Simulation summary

Q: What does PET-OMat-S (machine-learned potential) give for CoFeLa2O6 [No. 15]?
A: The shear modulus (Hill average) is 63.64 GPa, the Young's modulus (Hill average) is 165.9 GPa, the highest zone-centre vibration of the computed cell is 653.9 cm⁻¹, the energy relative to the P-1 order is 9.736 meV/atom, the Poisson's ratio (Hill average) is 0.303 and the longitudinal speed of sound in a polycrystal is 5.742 km/s.

Q: What does PET-OMAD-S (machine-learned potential) give for MoTaN [No. 160]?
A: The shear modulus (Hill average) is 101.1 GPa, the Young's modulus (Hill average) is 272.0 GPa, the elastic constant C11 is 413.5 GPa, the elastic constant C12 is 205.5 GPa, the elastic constant C13 is 233.1 GPa and the elastic constant C33 is 465.4 GPa.

Q: What does MACE-MPA-0 (machine-learned potential) give for CdZnSn2O6 [R3] (R3 order with 54% unlike pairs)?
A: The shear modulus (Hill average) is 49.14 GPa, the Young's modulus (Hill average) is 129.6 GPa, the elastic constant C11 is 239.4 GPa, the elastic constant C12 is 121.7 GPa, the elastic constant C13 is 70.63 GPa and the elastic constant C33 is 136.1 GPa.

Q: What does PET-MAD-S 1.6 (machine-learned potential) give for WSnCu2O6 [No. 148]?
A: The shear modulus (Hill average) is 81.53 GPa, the Young's modulus (Hill average) is 215.4 GPa, the elastic constant C11 is 337.6 GPa, the elastic constant C12 is 170.0 GPa, the elastic constant C13 is 146.3 GPa and the elastic constant C33 is 239.0 GPa.

Task: estimate the SevenNet-l3i5 (machine-learned potential) result for Al2Ta3Ti3C4 [No. 156].
Answer: shear modulus (Hill average) 86.87 GPa, Young's modulus (Hill average) 225.2 GPa, elastic constant C11 319.1 GPa, elastic constant C12 131.8 GPa, elastic constant C13 119.2 GPa and elastic constant C33 281.8 GPa

Task: estimate the PET-OMat-S (machine-learned potential) result for Ru3Co6Cu5 [P3m1].
Answer: shear modulus (Hill average) 81.82 GPa, Young's modulus (Hill average) 212.7 GPa, elastic constant C11 311.3 GPa, elastic constant C12 133.6 GPa, elastic constant C13 100.6 GPa and elastic constant C33 305.5 GPa

Q: What does MACE-MPA-0 (machine-learned potential) give for Ni9NbTaTi [No. 99]?
A: The shear modulus (Hill average) is 72.61 GPa, the Young's modulus (Hill average) is 193.4 GPa, the elastic constant C11 is 280.1 GPa, the elastic constant C12 is 150.1 GPa, the elastic constant C13 is 151.5 GPa and the elastic constant C33 is 258.1 GPa.

Task: estimate the DFT (PBEsol) result for YInAl2N4 [C2/m].
Answer: shear modulus (Hill average) 121.6 GPa, Young's modulus (Hill average) 304.0 GPa, Poisson's ratio (Hill average) 0.250, longitudinal speed of sound in a polycrystal 7.793 km/s and transverse speed of sound in a polycrystal 4.498 km/s

Task: estimate the MACE-MPA-0 (machine-learned potential) result for Pd2CoSi6 [No. 71].
Answer: shear modulus (Hill average) 19.10 GPa, Young's modulus (Hill average) 54.86 GPa, Poisson's ratio (Hill average) 0.436, longitudinal speed of sound in a polycrystal 5.602 km/s, transverse speed of sound in a polycrystal 1.882 km/s and elastic Debye temperature 258.1 K

Q: What does MACE-MPA-0 (machine-learned potential) give for GaBP2 [No. 160]?
A: The shear modulus (Hill average) is 46.08 GPa, the Young's modulus (Hill average) is 119.1 GPa, the elastic constant C11 is 143.6 GPa, the elastic constant C12 is 54.45 GPa, the elastic constant C13 is 64.03 GPa and the elastic constant C33 is 228.8 GPa.

Task: estimate the Stillinger-Weber (force field) result for Hg2Cd4STe5 [No. 156].
Answer: shear modulus (Hill average) 19.37 GPa, Young's modulus (Hill average) 50.92 GPa, elastic constant C11 74.73 GPa, elastic constant C12 33.66 GPa, elastic constant C13 29.73 GPa and elastic constant C33 75.79 GPa

Task: estimate the PET-OMat-S+D3(BJ) (machine-learned potential) result for Cu4CdZnSi2Se8 [No. 6].
Answer: shear modulus (Hill average) 26.59 GPa and Young's modulus (Hill average) 70.70 GPa

When S (Fddd) is measured, the Young's modulus is 19.5 GPa. When S (orthorhombic, Fddd) is measured, the shear modulus is 5.3 GPa (single crystal, 298 K, isotropic aggregate value).
Task: estimate the DFT (PBE) result for S [P3121].
Answer: shear modulus (Hill average) 3.61 GPa, Young's modulus (Hill average) 9.05 GPa, elastic constant C11 1.74 GPa, elastic constant C12 0.69 GPa and elastic constant C13 0.87 GPa

Task: estimate the PET-OMat-S (machine-learned potential) result for Sn3Zr3N8 [No. 166].
Answer: shear modulus (Hill average) 83.33 GPa, Young's modulus (Hill average) 215.2 GPa, elastic constant C11 292.7 GPa, elastic constant C12 121.4 GPa, elastic constant C13 104.0 GPa and elastic constant C33 302.0 GPa

Q: What does PET-OMat-S (machine-learned potential) give for TaNbN2 [P-6m2]?
A: The shear modulus (Hill average) is 218.0 GPa, the Young's modulus (Hill average) is 536.5 GPa, the elastic constant C11 is 615.7 GPa, the elastic constant C12 is 192.0 GPa, the elastic constant C13 is 151.7 GPa and the elastic constant C33 is 770.8 GPa.

Task: estimate the PET-OMat-S (machine-learned potential) result for Co2PtPd2Ni3 [Pmm2].
Answer: shear modulus (Hill average) 84.24 GPa, Young's modulus (Hill average) 217.2 GPa, Poisson's ratio (Hill average) 0.289, longitudinal speed of sound in a polycrystal 4.973 km/s, transverse speed of sound in a polycrystal 2.708 km/s and elastic Debye temperature 385.6 K